Relaxed structures from a DFT study of interstitial O near the interface of Hf0.5Zr0.5O2/SiO2 on Si(001)

They can include metastable forms and reference structures, such as a clean host or a free molecule. Learned potentials proposed many of the starting structures, and made any amorphous part.

A periodic cell (H4Hf17O131Si122Zr16), relaxed in r2SCAN:
290
Lattice="10.8885 0 0 0 10.8885 0 1.0861 -0.355 38.0228" pbc="T T T"
O 2.86 2.757 0.155
O 8.321 8.143 0.192
Si 9.467 9.296 0.245
Si 4.03 3.892 0.299
Si 1.596 1.763 0.433
Si 2.005 7.072 0.387
Si 4.106 9.41 0.42
Si 7.208 6.998 0.498
Si 7.512 1.831 0.584
Si 9.191 3.605 0.612
Si 0.243 8.178 1.541
Si 2.833 0.077 1.618
Si 8.493 0.045 1.711
Si 5.676 2.816 1.663
Si 3.029 5.492 1.737
Si 5.639 8.22 1.745
Si 8.316 5.413 1.801
Si 0.106 2.793 1.868
Si 4.277 1.404 2.981
Si 9.791 6.823 3.001
Si 1.534 9.556 3.002
Si 7.043 9.599 3.047
Si 1.565 4.184 3.086
Si 4.35 6.832 3.137
Si 9.788 1.317 3.2
Si 6.934 4.133 3.167
Si 5.637 0.052 4.387
Si 8.354 2.729 4.447
Si 2.934 2.761 4.385
Si 0.218 5.518 4.45
Si 2.917 8.215 4.393
Si 8.409 8.192 4.374
Si 0.262 -0.029 4.5
Si 5.652 5.493 4.544
Si 1.612 1.394 5.797
Si 6.986 1.385 5.79
Si 4.257 4.104 5.81
Si 9.738 4.114 5.783
Si 1.574 6.869 5.792
Si 7.065 6.861 5.814
Si 9.74 9.52 5.803
Si 4.292 9.567 5.77
Si 8.366 0.018 7.123
Si 0.219 2.75 7.141
Si 5.641 2.751 7.148
Si 2.915 5.492 7.144
Si 5.667 8.213 7.147
Si 2.957 0.039 7.169
Si 8.397 5.471 7.173
Si 0.21 8.181 7.173
Si 4.32 1.399 8.535
Si 9.722 1.38 8.486
Si 1.567 4.135 8.504
Si 7.005 4.102 8.509
Si 4.3 6.828 8.502
Si 9.75 6.827 8.549
Si 1.576 9.549 8.51
Si 7.033 9.567 8.516
Si 11.061 -0.003 9.842
Si 5.698 0.044 9.882
Si 8.352 2.725 9.864
Si 2.959 2.802 9.85
Si 5.653 5.464 9.874
Si 11.102 5.46 9.899
Si 2.955 8.197 9.868
Si 8.372 8.195 9.891
Si 1.566 1.397 11.088
Si 9.688 4.099 11.211
Si 1.59 6.838 11.232
Si 6.995 6.831 11.239
Si 4.358 9.552 11.21
Si 7.033 1.376 11.302
Si 4.323 4.121 11.288
Si 9.711 9.554 11.282
Si 2.97 0.099 12.417
Si 11.064 2.669 12.451
Si 2.969 5.529 12.62
Si 8.342 5.473 12.594
Si 5.684 8.197 12.646
Si 11.114 8.189 12.595
Si 8.334 -0.022 12.714
Si 5.683 2.744 12.676
Si 1.535 4.053 13.728
Si 1.673 9.621 13.767
Si 4.286 1.321 13.946
Si 9.739 6.826 13.948
Si 9.791 1.337 13.951
Si 7.017 4.133 14.055
Si 4.258 6.932 14.062
Si 7.005 9.497 14.172
Si 2.632 2.527 15.08
Si 10.945 5.195 15.091
Si 0.565 0.197 15.189
Si 8.735 2.98 15.215
Si 3.282 8.781 15.24
Si 5.851 5.781 15.333
Si 5.097 10.412 15.262
Si 8.245 7.859 15.473
O 1.574 1.406 15.633
O 9.854 4.096 15.704
O 7.062 6.78 15.786
H 0.855 5.824 16.167
O 3.076 3.341 16.417
O 8.186 2.203 16.547
O 11.21 10.261 16.592
H 5.37 -0.04 16.662
O 5.104 5.438 16.743
O 2.49 8.648 16.704
O 8.919 8.115 16.958
Si 1.292 9.365 17.558
O 6.491 3.597 17.903
Si 7.862 2.745 18.037
Si 2.603 3.385 17.963
O 10.04 5.923 17.979
O 1.076 3.977 18.076
Si 5.311 4.676 18.143
Si 9.789 7.512 18.198
O 11.225 8.256 18.249
O 9.235 3.488 18.532
O 2.697 1.9 18.572
Si 10.515 4.511 18.641
O 3.829 4.218 18.654
O 1.989 10.258 18.714
O 7.429 1.55 19.009
O 5.924 5.602 19.323
Si 2.09 0.765 19.534
O 8.991 7.726 19.625
O 0.584 1.282 19.885
O 6.659 10.099 19.986
O 10.759 4.783 20.21
Si 7.536 0.564 20.272
O 9.136 0.262 20.409
Si 6.383 5.219 20.83
O 2.951 0.597 20.887
Si 10.397 1.028 21.037
O 7.841 4.58 21.08
Si 9.21 8.006 21.213
Hf 6.014 8.824 21.323
O 5.314 4.161 21.479
O 6.378 6.691 21.534
O 10.41 8.962 21.507
O 7.114 1.206 21.683
O 3.292 5.746 21.703
Zr 9.742 4.488 21.818
O 10.033 2.413 21.879
O 4.166 8.238 21.927
O 7.883 8.608 22.043
O 9.36 6.621 22.102
O 1.574 7.666 22.146
O 2.877 3.137 22.2
Si 3.919 4.354 22.242
O 11.044 0.285 22.328
Si 3.042 7.172 22.401
O 5.421 10.285 22.599
Hf 3.167 1.044 22.803
Zr 0.704 9.209 23.091
O 11.31 4.766 23.177
O 2.583 9.964 23.287
Zr 7.6 6.648 23.371
Hf 6.598 0.86 23.575
O 4.918 1.951 23.607
O 1.603 1.81 23.761
Hf 10.438 1.582 23.917
O 3.856 4.582 23.903
O 6.475 5.017 23.863
O 8.421 1.993 24.026
O 8.868 4.876 23.956
O 3.348 7.188 24.074
O 5.889 7.614 24.103
Hf 1.864 3.817 24.229
Zr 4.448 9.196 24.15
O 11.48 7.824 24.678
O 10.591 10.641 24.716
Zr 10.431 6.014 24.784
O 8.732 7.459 24.85
O 6.26 10.154 24.924
Hf 5.052 5.926 25.04
O 3.723 0.322 25.08
Zr 7.528 3.622 25.081
O 10.99 3.047 25.305
O 1.398 5.464 25.5
O 6.597 1.677 25.586
Zr 4.552 2.207 25.786
O 2.699 2.988 25.964
O 5.592 4.022 25.985
Hf 2.161 7.304 26.039
O 3.719 8.748 26.06
O 6.717 6.252 26.377
O 3.766 6.026 26.556
O 8.63 9.727 26.591
O 9.778 5.954 26.657
Hf 10.533 10.408 26.693
Zr 6.825 10.625 26.821
O 1.436 0.747 26.915
Hf 8.301 7.563 26.86
O 1.262 9.101 26.875
Zr 3.032 10.453 26.94
O 7.994 3.721 26.991
O 9.91 1.411 27.134
Hf 0.905 2.687 27.224
O 4.711 0.857 27.392
O 6.506 8.789 27.631
Zr 6.493 4.901 27.978
O 1.897 6.849 28.083
O 10.004 7.897 28.062
O 7.261 1.107 28.278
O 10.376 3.891 28.27
O 2.221 3.73 28.396
Hf 8.86 2.474 28.478
O 4.888 3.622 28.51
Zr 3.361 5.432 28.557
O 8.036 6.164 28.616
Hf 9.961 5.836 28.83
O 5.201 6.387 28.916
O 2.818 9.618 28.863
O 10.736 10.369 28.878
Zr 0.865 8.455 29.029
Zr 5.568 1.814 29.313
O 0.883 1.846 29.461
O 7.288 3.458 29.488
Hf 5.716 8.352 29.473
O 5.331 10.454 29.749
O 9.697 9.931 29.834
O 3.67 1.451 29.967
O 11.094 6.92 30.197
Hf 2.323 2.938 30.296
O 9.253 1.921 30.4
O 2.88 5.092 30.447
O 7.315 8.18 30.464
Hf 3.454 10.296 30.603
Zr 10.825 0.521 30.791
O 9.544 4.703 30.805
O 1.166 9.355 30.942
O 4.355 8.454 30.988
O 5.813 2.518 31.343
Zr 7.899 3.27 31.502
O 1.026 3.69 31.742
O 1.972 0.87 31.751
Si 10.563 4.535 32.038
Si 7.738 8.432 32.001
O 7.081 4.994 32.15
O 3.483 3.369 32.159
O 9.213 7.889 32.23
Hf 11.212 7.89 32.191
O 7.536 9.994 32.347
O 2.405 7.218 32.379
O 9.926 0.234 32.56
Si 4.821 2.62 32.635
Zr 2.508 5.185 32.565
O 11.223 5.845 32.705
O 7.767 1.738 32.752
O 3.249 9.857 32.831
O 6.544 7.646 32.881
Si 8.39 0.288 33.068
Si 2.785 0.493 33.131
O 4.285 1.152 33.076
O 4.756 5.984 33.052
Hf 4.074 7.971 33.065
O 9.739 3.637 33.153
Si 6.4 5.991 33.191
O 5.424 3.376 33.951
O 11.208 8.727 33.992
O 1.945 0.782 34.447
O 2.439 5.226 34.526
O 7.204 5.848 34.601
O 8.152 0.074 34.672
Si 9.971 3.455 34.811
O 3.423 7.641 34.924
O 11.496 2.897 35.149
O 8.779 2.517 35.332
O 9.267 7.486 35.314
O 3.462 2.605 35.438
O 9.641 4.925 35.388
Si 10.761 8.163 35.43
Si 1.947 1.984 35.544
Si 5.087 2.865 35.481
Si 2.445 6.486 35.545
Si 8.498 6.081 35.565
Si 7.77 1.282 35.674
O 6.167 1.639 35.652
O 11.824 7.009 35.821
O 5.417 3.879 36.719
O 10.807 9.254 36.667
O 1.855 1.31 37.017
O 2.865 5.916 37.01
O 7.874 6.028 37.065
O 8.139 0.828 37.169
H 5.84 9.624 37.23
H 10.766 3.666 37.305
O 4.111 7.916 37.971

A periodic cell (H4Hf17O131Si122Zr16), relaxed in r2SCAN:
290
Lattice="10.8885 0 0 0 10.8885 0 1.0861 -0.355 38.0228" pbc="T T T"
O 2.85 2.763 0.172
O 8.311 8.13 0.203
Si 4.033 3.884 0.311
Si 9.453 9.288 0.266
Si 1.998 7.074 0.401
Si 4.096 9.415 0.432
Si 1.585 1.772 0.456
Si 7.5 1.804 0.541
Si 7.184 7 0.511
Si 9.173 3.594 0.607
Si 2.819 0.077 1.628
Si 0.233 8.172 1.554
Si 8.476 0.043 1.713
Si 5.676 2.793 1.652
Si 3.024 5.489 1.742
Si 8.297 5.403 1.796
Si 5.625 8.226 1.761
Si 0.087 2.797 1.881
Si 4.269 1.401 2.985
Si 9.774 6.814 3.002
Si 1.522 9.554 3.01
Si 1.553 4.187 3.091
Si 4.338 6.83 3.146
Si 7.031 9.601 3.057
Si 9.771 1.314 3.204
Si 6.923 4.118 3.162
Si 5.624 0.051 4.395
Si 2.923 2.76 4.386
Si 2.904 8.213 4.399
Si 8.397 8.187 4.377
Si 0.247 -0.031 4.503
Si 8.341 2.726 4.452
Si 0.204 5.517 4.454
Si 5.642 5.484 4.54
Si 1.6 1.392 5.797
Si 6.974 1.385 5.795
Si 4.246 4.102 5.812
Si 9.727 4.112 5.785
Si 1.561 6.87 5.796
Si 7.053 6.855 5.812
Si 9.728 9.517 5.806
Si 4.279 9.564 5.774
Si 8.355 0.017 7.123
Si 0.208 2.748 7.141
Si 2.904 5.492 7.144
Si 5.655 8.209 7.146
Si 2.944 0.038 7.17
Si 5.629 2.75 7.151
Si 8.387 5.469 7.174
Si 11.087 8.181 7.177
Si 4.308 1.397 8.536
Si 9.711 1.38 8.487
Si 1.556 4.134 8.501
Si 6.993 4.102 8.509
Si 4.288 6.828 8.503
Si 9.739 6.826 8.549
Si 1.564 9.548 8.512
Si 7.022 9.565 8.513
Si 11.05 -0.002 9.842
Si 2.949 2.803 9.847
Si 5.688 0.04 9.88
Si 8.341 2.725 9.863
Si 5.643 5.465 9.874
Si 11.093 5.46 9.896
Si 2.945 8.197 9.87
Si 8.361 8.197 9.889
Si 1.557 1.399 11.085
Si 9.677 4.103 11.207
Si 1.579 6.837 11.232
Si 6.984 6.836 11.235
Si 4.35 9.55 11.212
Si 7.022 1.374 11.299
Si 4.311 4.121 11.284
Si 9.699 9.555 11.281
Si 2.964 0.104 12.411
Si 11.053 2.672 12.444
Si 2.959 5.528 12.618
Si 8.337 5.484 12.588
Si 11.102 8.191 12.593
Si 8.322 -0.023 12.713
Si 5.671 2.744 12.669
Si 5.676 8.194 12.651
Si 1.52 4.056 13.721
Si 1.666 9.623 13.753
Si 4.275 1.325 13.945
Si 9.78 1.341 13.942
Si 7.01 4.14 14.034
Si 9.727 6.836 13.954
Si 4.251 6.923 14.066
Si 6.995 9.497 14.178
Si 2.616 2.53 15.073
Si 10.936 5.201 15.088
Si 0.554 0.196 15.174
Si 8.723 2.991 15.194
Si 3.272 8.777 15.226
Si 5.847 5.768 15.336
Si 5.083 10.412 15.26
Si 8.231 7.861 15.488
O 1.562 1.404 15.626
O 9.841 4.102 15.693
O 7.05 6.777 15.787
H 0.841 5.828 16.168
O 3.053 3.359 16.402
O 8.148 2.224 16.515
O 11.188 10.246 16.566
H 5.351 -0.043 16.662
O 5.126 5.389 16.747
O 2.471 8.633 16.682
O 8.89 8.114 16.981
Si 1.272 9.351 17.531
Si 2.576 3.395 17.948
Si 7.859 2.717 18.028
O 6.464 3.538 17.978
O 10.008 5.92 17.988
O 1.055 3.995 18.063
Si 5.301 4.646 18.162
Si 9.774 7.51 18.214
O 11.215 8.243 18.232
O 2.639 1.899 18.529
O 9.224 3.474 18.513
Si 10.493 4.507 18.642
O 3.809 4.204 18.654
O 1.966 10.252 18.679
O 7.504 1.46 18.948
O 5.904 5.593 19.332
Si 2.062 0.757 19.496
O 9.016 7.735 19.659
O 0.569 1.247 19.918
O 6.678 10.06 19.976
Si 7.56 0.523 20.248
O 10.736 4.76 20.212
O 9.147 0.201 20.46
O 2.969 0.59 20.816
Si 6.383 5.21 20.835
Si 10.396 0.993 21.086
O 7.836 4.557 21.062
Si 9.229 7.992 21.253
Hf 6.02 8.814 21.333
O 5.33 4.147 21.502
O 7.106 1.226 21.62
O 6.386 6.673 21.55
O 10.428 8.931 21.595
O 3.3 5.729 21.715
Zr 9.722 4.434 21.819
O 10.033 2.38 21.907
O 4.175 8.226 21.922
O 9.363 6.592 22.124
O 7.888 8.591 22.064
O 2.867 3.14 22.174
O 1.598 7.669 22.212
Si 3.93 4.34 22.255
O 11.048 0.257 22.382
Si 3.069 7.155 22.422
O 5.376 10.317 22.546
Hf 3.19 1.037 22.712
O 11.31 4.748 23.143
Zr 0.74 9.217 23.164
O 2.631 10.006 23.325
Zr 7.612 6.654 23.396
Hf 6.597 0.875 23.508
O 4.881 1.935 23.561
O 1.647 1.762 23.759
O 3.885 4.533 23.922
O 6.491 5.034 23.939
Hf 10.463 1.505 24.006
O 8.442 1.948 24.042
O 8.881 4.839 23.953
O 3.398 7.136 24.069
O 5.908 7.62 24.117
Hf 1.856 3.785 24.19
Zr 4.487 9.206 24.165
Zr 10.474 6.005 24.71
O 11.488 7.843 24.735
O 6.455 10.144 24.768
O 8.771 7.412 24.868
O 10.625 10.598 24.851
Zr 7.55 3.602 25.085
Hf 5.041 5.95 25.069
O 3.95 0.244 25.22
O 11.02 3.002 25.31
O 1.418 5.448 25.424
O 6.564 1.698 25.543
Zr 4.521 2.285 25.753
O 2.672 3.019 25.949
O 3.611 8.694 25.963
O 5.622 4.065 26.066
Hf 2.127 7.275 26.089
O 6.693 6.431 26.497
O 3.747 6.016 26.574
O 9.906 5.96 26.64
Zr 6.84 -0.158 26.693
O 8.559 9.616 26.78
Hf 8.481 7.458 26.918
Hf 10.573 10.359 26.902
O 1.567 0.701 27.011
O 8.024 3.775 26.973
O 1.359 9.1 27.019
Zr 3.241 10.404 27.026
O 9.965 1.383 27.157
Hf 0.99 2.631 27.233
O 4.583 1.249 27.493
O 5.464 9.565 27.478
Zr 6.542 4.993 28.017
O 1.825 6.758 28.097
O 10.134 7.863 28.12
O 7.246 1.181 28.21
O 10.44 3.863 28.263
Hf 8.88 2.491 28.444
O 2.267 3.737 28.405
Zr 3.42 5.456 28.589
O 8.215 6.064 28.628
O 4.927 3.879 28.677
Hf 10.161 5.811 28.845
O 5.169 6.609 28.865
O 3.069 9.523 29.012
O 10.68 10.28 28.988
Zr 0.966 8.491 29.088
O 7.53 8.71 29.112
Zr 5.582 1.894 29.306
Hf 5.469 8.605 29.29
O 0.917 1.861 29.476
O 7.322 3.47 29.484
O 5.392 -0.175 29.964
O 3.669 1.572 30.032
O 9.259 1.868 30.341
Hf 2.32 3.016 30.317
O 11.191 6.945 30.261
O 7.164 8.001 30.374
O 2.83 5.161 30.465
Zr 10.889 0.502 30.684
Hf 3.544 10.466 30.728
O 9.612 4.698 30.814
O 1.099 9.415 30.991
O 4.491 8.636 31.108
O 5.844 2.579 31.366
Zr 7.934 3.282 31.473
O 1.937 0.924 31.776
O 1.055 3.73 31.815
Si 7.739 8.468 31.908
O 9.234 7.989 32.021
Si 10.586 4.567 32.087
O 3.511 3.45 32.163
O 7.114 4.996 32.15
Hf 11.232 7.927 32.215
O 7.491 10.023 32.198
O 9.9 0.126 32.418
O 2.423 7.279 32.373
Si 4.829 2.664 32.628
Zr 2.523 5.234 32.577
O 7.816 1.746 32.712
O 11.215 5.89 32.759
O 6.628 7.643 32.789
O 3.185 9.909 32.893
Si 8.393 0.274 32.973
O 4.241 1.192 33.033
O 4.78 6.052 33.045
Hf 4.07 8.033 33.076
Si 2.728 0.549 33.166
O 9.747 3.663 33.179
Si 6.422 6.01 33.162
O 5.428 3.387 33.965
O 11.152 8.754 34.014
O 1.897 0.835 34.48
O 2.464 5.262 34.537
O 8.139 0.047 34.581
O 7.18 5.891 34.598
Si 9.961 3.467 34.832
O 3.421 7.683 34.947
O 11.497 2.955 35.187
O 8.796 2.475 35.311
O 9.249 7.485 35.323
O 9.585 4.916 35.429
O 3.468 2.608 35.454
Si 5.099 2.856 35.486
Si 10.74 8.169 35.451
Si 7.777 1.242 35.621
O 6.175 1.616 35.621
Si 1.937 2.031 35.58
Si 8.461 6.093 35.582
Si 2.451 6.519 35.558
O 11.819 7.024 35.819
O 5.439 3.853 36.732
O 10.787 9.255 36.69
O 1.84 1.341 37.042
O 2.856 5.93 37.019
O 8.147 0.782 37.121
O 7.823 6.053 37.074
H 5.831 9.627 37.242
H 10.768 3.671 37.313
O 4.103 7.92 37.987

A periodic cell (H4Hf17O131Si122Zr16), relaxed in r2SCAN:
290
Lattice="10.8885 0 0 0 10.8885 0 1.0861 -0.355 38.0228" pbc="T T T"
O 2.852 2.754 0.17
O 8.313 8.121 0.201
Si 4.035 3.875 0.31
Si 9.455 9.279 0.265
Si 2 7.065 0.4
Si 4.098 9.406 0.431
Si 1.588 1.763 0.455
Si 7.502 1.796 0.539
Si 7.186 6.991 0.509
Si 9.175 3.585 0.605
Si 2.821 0.069 1.627
Si 0.235 8.163 1.553
Si 8.478 0.034 1.711
Si 5.678 2.784 1.651
Si 3.026 5.48 1.741
Si 8.299 5.394 1.795
Si 5.627 8.216 1.76
Si 0.089 2.788 1.88
Si 4.27 1.392 2.984
Si 9.776 6.805 3.001
Si 1.523 9.545 3.009
Si 1.555 4.178 3.089
Si 4.339 6.821 3.144
Si 7.032 9.592 3.055
Si 9.772 1.306 3.203
Si 6.924 4.109 3.161
Si 5.625 0.042 4.394
Si 2.925 2.752 4.385
Si 2.906 8.204 4.398
Si 8.399 8.179 4.375
Si 0.249 -0.04 4.502
Si 8.342 2.717 4.451
Si 0.206 5.508 4.453
Si 5.643 5.475 4.539
Si 1.602 1.384 5.796
Si 6.975 1.376 5.794
Si 4.247 4.093 5.811
Si 9.728 4.103 5.784
Si 7.054 6.846 5.811
Si 1.562 6.861 5.795
Si 9.73 9.508 5.804
Si 4.281 9.556 5.773
Si 8.357 0.008 7.122
Si 0.209 2.739 7.14
Si 5.63 2.741 7.15
Si 2.905 5.484 7.143
Si 5.657 8.2 7.145
Si 2.946 0.029 7.169
Si 8.388 5.46 7.173
Si 11.088 8.172 7.176
Si 4.309 1.388 8.535
Si 9.712 1.371 8.486
Si 1.557 4.125 8.5
Si 6.994 4.093 8.508
Si 4.289 6.819 8.502
Si 9.74 6.817 8.548
Si 1.565 9.539 8.511
Si 7.023 9.556 8.512
Si 11.051 -0.011 9.841
Si 2.95 2.794 9.846
Si 5.689 0.031 9.879
Si 8.341 2.716 9.862
Si 5.644 5.456 9.874
Si 11.094 5.452 9.895
Si 2.946 8.188 9.868
Si 8.362 8.187 9.888
Si 1.558 1.39 11.083
Si 9.678 4.093 11.206
Si 1.58 6.828 11.231
Si 6.985 6.827 11.235
Si 4.351 9.541 11.211
Si 7.022 1.365 11.298
Si 4.312 4.112 11.283
Si 9.7 9.545 11.28
Si 2.964 0.094 12.41
Si 11.054 2.663 12.443
Si 2.96 5.52 12.617
Si 8.337 5.474 12.587
Si 5.677 8.186 12.649
Si 11.103 8.181 12.592
Si 8.322 -0.032 12.712
Si 5.672 2.735 12.669
Si 1.522 4.046 13.72
Si 1.667 9.614 13.752
Si 4.275 1.315 13.944
Si 9.781 1.331 13.94
Si 7.01 4.13 14.035
Si 9.728 6.826 13.953
Si 4.252 6.914 14.064
Si 6.996 9.488 14.177
Si 2.617 2.521 15.072
Si 10.937 5.191 15.087
Si 0.555 0.187 15.173
Si 8.724 2.981 15.194
Si 3.273 8.769 15.225
Si 5.847 5.76 15.335
Si 5.084 10.403 15.259
Si 8.232 7.852 15.487
O 1.563 1.394 15.626
O 9.842 4.092 15.691
O 7.051 6.769 15.786
H 0.842 5.818 16.166
O 3.055 3.349 16.401
O 8.153 2.212 16.516
O 11.189 10.237 16.565
H 5.352 -0.052 16.66
O 5.124 5.385 16.745
O 2.473 8.625 16.682
O 8.892 8.105 16.979
Si 1.273 9.343 17.53
Si 2.579 3.386 17.948
Si 7.861 2.711 18.027
O 6.468 3.536 17.969
O 10.012 5.911 17.986
O 1.057 3.984 18.062
Si 5.303 4.64 18.16
Si 9.776 7.501 18.212
O 11.217 8.235 18.232
O 2.644 1.89 18.53
O 9.226 3.466 18.513
Si 10.496 4.499 18.641
O 3.811 4.196 18.652
O 1.967 10.244 18.678
O 7.497 1.459 18.952
O 5.906 5.584 19.331
Si 2.066 0.749 19.496
O 9.018 7.725 19.657
O 0.575 1.242 19.919
O 6.681 10.052 19.975
Si 7.562 0.515 20.247
O 10.739 4.752 20.211
O 9.151 0.196 20.451
O 2.974 0.58 20.816
Si 6.386 5.203 20.833
Si 10.398 0.985 21.084
O 7.839 4.55 21.061
Si 9.231 7.984 21.251
Hf 6.023 8.806 21.332
O 5.333 4.14 21.5
O 6.389 6.666 21.549
O 7.113 1.214 21.622
O 10.431 8.922 21.59
O 3.303 5.721 21.713
Zr 9.724 4.426 21.818
O 10.034 2.372 21.905
O 4.179 8.217 21.921
O 9.365 6.584 22.124
O 7.891 8.583 22.063
O 2.871 3.131 22.173
O 1.601 7.66 22.211
Si 3.933 4.332 22.254
O 11.045 0.247 22.38
Si 3.071 7.147 22.421
O 5.376 10.31 22.545
Hf 3.195 1.028 22.712
O 11.313 4.739 23.141
Zr 0.741 9.208 23.162
O 2.632 9.996 23.324
Zr 7.614 6.645 23.395
Hf 6.6 0.866 23.509
O 4.885 1.927 23.561
O 1.649 1.752 23.755
O 3.888 4.524 23.921
O 6.493 5.025 23.938
Hf 10.465 1.496 24.005
O 8.445 1.939 24.043
O 8.883 4.83 23.952
O 3.4 7.128 24.068
O 5.91 7.611 24.116
Hf 1.858 3.776 24.188
Zr 4.488 9.196 24.164
Zr 10.477 5.996 24.709
O 11.49 7.834 24.733
O 6.459 10.134 24.768
O 8.773 7.403 24.867
O 10.628 10.589 24.85
Zr 7.553 3.593 25.084
Hf 5.044 5.941 25.069
O 3.953 0.235 25.217
O 11.023 2.993 25.308
O 1.421 5.439 25.422
O 6.567 1.689 25.544
Zr 4.524 2.276 25.752
O 2.675 3.009 25.947
O 3.614 8.684 25.962
O 5.625 4.056 26.065
Hf 2.13 7.267 26.087
O 6.696 6.421 26.496
O 3.749 6.008 26.573
O 9.909 5.951 26.638
Zr 6.843 -0.168 26.692
O 8.562 9.607 26.779
Hf 8.484 7.449 26.917
Hf 10.576 10.349 26.901
O 1.57 0.691 27.011
O 8.027 3.766 26.972
O 1.362 9.09 27.017
Zr 3.245 10.395 27.025
O 9.968 1.373 27.156
Hf 0.994 2.622 27.231
O 4.586 1.239 27.492
O 5.466 9.555 27.476
Zr 6.545 4.984 28.017
O 1.827 6.748 28.095
O 10.137 7.854 28.119
O 7.249 1.171 28.21
O 10.444 3.854 28.261
Hf 8.884 2.481 28.443
O 2.271 3.727 28.404
Zr 3.422 5.447 28.587
O 8.218 6.054 28.627
O 4.93 3.87 28.677
Hf 10.165 5.802 28.844
O 5.172 6.599 28.864
O 3.071 9.514 29.01
O 10.683 10.271 28.988
Zr 0.969 8.482 29.087
O 7.533 8.699 29.109
Zr 5.585 1.884 29.305
Hf 5.471 8.595 29.288
O 0.92 1.852 29.475
O 7.325 3.46 29.483
O 5.394 -0.185 29.963
O 3.671 1.562 30.031
O 9.262 1.859 30.34
Hf 2.324 3.007 30.316
O 11.194 6.936 30.26
O 7.167 7.991 30.372
O 2.831 5.152 30.463
Zr 10.892 0.493 30.683
Hf 3.545 10.455 30.727
O 9.617 4.689 30.813
O 1.104 9.406 30.99
O 4.493 8.626 31.107
O 5.848 2.568 31.365
Zr 7.938 3.273 31.472
O 1.94 0.915 31.775
O 1.059 3.72 31.815
Si 7.742 8.459 31.906
O 9.237 7.98 32.019
Si 10.59 4.557 32.086
O 7.117 4.987 32.148
O 3.516 3.441 32.161
Hf 11.235 7.918 32.214
O 7.494 10.013 32.197
O 9.903 0.116 32.416
O 2.426 7.27 32.372
Si 4.833 2.654 32.627
Zr 2.527 5.225 32.577
O 7.82 1.737 32.711
O 11.219 5.88 32.758
O 6.631 7.633 32.787
O 3.189 9.9 32.892
Si 8.396 0.264 32.971
O 4.244 1.183 33.032
O 4.783 6.043 33.044
Hf 4.074 8.024 33.075
Si 2.732 0.54 33.166
O 9.749 3.654 33.178
Si 6.425 6.001 33.16
O 5.431 3.378 33.964
O 11.155 8.745 34.013
O 1.9 0.825 34.479
O 2.467 5.253 34.536
O 8.142 0.038 34.58
O 7.184 5.881 34.596
Si 9.964 3.458 34.831
O 3.425 7.674 34.946
O 11.5 2.946 35.186
O 8.799 2.466 35.31
O 9.253 7.475 35.322
O 9.588 4.907 35.428
Si 10.743 8.16 35.45
O 3.471 2.599 35.452
Si 5.102 2.846 35.484
Si 7.779 1.232 35.62
O 6.177 1.607 35.619
Si 1.94 2.021 35.579
Si 8.464 6.083 35.581
Si 2.454 6.51 35.557
O 11.822 7.015 35.819
O 5.441 3.844 36.731
O 10.79 9.246 36.689
O 1.843 1.331 37.04
O 2.859 5.921 37.018
O 8.149 0.773 37.119
O 7.825 6.045 37.073
H 5.832 9.619 37.241
H 10.77 3.662 37.312
O 4.104 7.912 37.985
